Q: What does r²SCAN give for WMoCr2C4 (R-3m) (NSP calculation)?
A: The formation energy is 0.2 eV per atom.

Task: estimate the r²SCAN+rVV10 result for CeScCdH7 (C2/m).
Answer: volume 11 Å³ per atom